Calculated properties

* rhombohedral sodium rhodanide (NaSCN) [R3m]: r2SCAN formation energy -0.39 eV/atom [experiment: NaSCN (Pnma): formation enthalpy = -39.94 kcal/mol (298 K)]
* hexagonal ZrLiCl3 [P-6]: r²SCAN+D4 formation energy -1.83 eV/atom
* monoclinic AgI3 [C2]: r²SCAN+rVV10 formation energy -0.12 eV/atom
* monoclinic TaLiOF4 [C2]: r2SCAN formation energy -3.38 eV/atom
* monoclinic HfLiKTe3 [P21/m]: r2SCAN formation energy -1.15 eV/atom
* monoclinic PSCl [Cc]: rev-vdW-DF2 formation energy -0.42 eV/atom
* beta-cuprous iodide [P-3m1]: optB86b-vdW formation energy -0.12 eV/atom [experiment: CuI (F-43m): formation enthalpy = -67.8 kJ/mol (298.15 K)]
* rhombohedral Ta2CN [R-3m]: r2SCAN formation energy -0.90 eV/atom
* tetragonal CoMnLuB2 [I-4m2]: r2SCAN formation energy -0.47 eV/atom
* rhombohedral Pt2CsS3 [R-3m]: r²SCAN+rVV10 formation energy -0.82 eV/atom
* pyrite-type CdSe2: r²SCAN+rVV10 formation energy -0.47 eV/atom
* 2H-tungsten diselenide: r2SCAN formation energy -0.61 eV/atom [experiment: formation enthalpy = -190.2 kJ/mol, or -0.6571 eV/atom (298.15 K, third-law evaluation of vapour pressures at 1173-1423 K, uncertainty 10 kJ/mol, Knudsen effusion)]